According to HSE06 + one-dimensional multiphonon theory, Ti on Ga's site next to a vacancy of O in beta-Ga2O3 (space group C2/m) (on the Ga site with 6 O neighbours at a mean 2.00 Å and the O site with 3 Ga neighbours at a mean 1.87 Å, net spin 0 μB at charge +1 and 1 μB at charge 0) (remark: the pair isn't bound at some charges; such values missed their lab check badly, and real capture can be far faster) has a direct multiphonon-emission cross section for conduction-band electron capture at 300 K, q = +1 of 2.7e-14 cm², a direct multiphonon-emission cross section for conduction-band electron capture at 150 K, q = +1 of 5.6e-14 cm², a direct multiphonon-emission cross section for conduction-band electron capture at 450 K, q = +1 of 1.7e-14 cm², a direct multiphonon electron capture coefficient at 300 K for the defect in charge state +1 of 6e-07 cm³/s and an apparent activation energy for thermally activated electron capture, from σn(T) near 300 K, capture at charge +1 of -0.03 eV.
According to HSE06, Co in an interstitial position in Al2SbAs (space group P-4m2, #115) (an ordered alloy) (remark: this charge state isn't settled) has a minimum Co–Al interatomic distance in charge state +1 of 2.66 Å.
At the LAK on r²SCAN geometries level, an O atom (bonded to 2 In and 2 Zn; 2.70 Å from the defect) at an O vacancy holding one H (charge -1; as H on metal; the missing O was bonded to 2 In and 2 Zn; nearest metals Zn at 1.9 Å, In at 1.9 Å, Zn at 2.4 Å, In at 2.6 Å and Zn at 3.0 Å) in a-In-Zn-O (cation ratio In:Zn = 1:2) (remark: such values missed their lab check; a learned potential made the glass; it may ionize in a larger cell; metals trap two of the electrons, and in HSE06 such forms are almost never as stable as charge +1) shows an oxygen-17 quadrupolar coupling C_Q of -0.96 MHz.
At the LAK on r²SCAN geometries level, diamond (space group Fd-3m) doped with 3.12 at.% substitutional indium on carbon sites (5.5×10²¹ atoms/cm³) (periodic array of neutral dopants, at the undoped r2SCAN lattice, no spin-orbit coupling) (remark: not checked against measurements; its carriers are neither clearly free nor bound; the valence band edge is ill-defined) shows a doping-induced shift of the lowest VBM-derived level of -1.219 eV, a spectral weight of the lowest sublevel of the split valence band edge of 50 %, a dopant-induced energy shift of the second-lowest-lying state split from the valence-band edge of 1.598 eV and a VBM spectral weight (second split component from the bottom) of 39 %.